First-principles data

According to PBEsol on HSE06 geometries, a lanthanum dopant on a hafnium site paired with hydrogen at an interstitial site in HfO2 in Pca2_1 (charge +1, spin 1/2, about C1 symmetry, nucleus: Hf with 7 O at 2.02 to 2.29 Å, 2.09 Å from the atom with the most spin) (remark: a lower, rearranged state exists; the electron may be partly the host's own) has a net spin on the atom (in its Voronoi cell) of -0.007 electrons. At the HSE06 level, platinum at an interstitial site in 4H-SiC (4H polytype, charge -1, spin 1/2, about C1 symmetry, nucleus: Si with 2 C at 1.81 to 1.85 Å, 1 Pt at 2.13 Å and 2 Si at 2.54 to 2.57 Å, with the most spin) shows a net spin on the atom (in its Voronoi cell) of 0.333 electrons, a net s spin on the atom (in its PAW sphere) of 0.038 electrons, a net p spin on the atom (in its PAW sphere) of 0.125 electrons and a net d spin on the atom (in its PAW sphere) of 0.015 electrons.